Computed values

MACE-MPA-0 (machine-learned potential) gives ScPt2Cd [P4/mmm] a bulk modulus of 136 GPa. PET-OMat-S (machine-learned potential) predicts that RuPd3Co2Si3 [Amm2] has a bulk modulus of 190 GPa. EAM (force field) predicts that W2Mo2Ni [P1] has a bulk modulus of 236 GPa. PET-OMat-S (machine-learned potential) gives ordered Cd0.5Hg0.5S0.25Se0.5Te0.25 [Amm2] a bulk modulus of 41 GPa. rigid-ion Morse (force field) gives Ca2MgO3 [Immm] a bulk modulus of 128 GPa. DFT-PBEsol gives CaGa2GeO6 [R-3] a bulk modulus of 121 GPa. DFT-r2SCAN predicts that Au3Cu [Pmmn] has a bulk modulus of 152 GPa. SevenNet-l3i5 (machine-learned potential) predicts that CaCoZn3 [Pm-3m] has a bulk modulus of 65 GPa.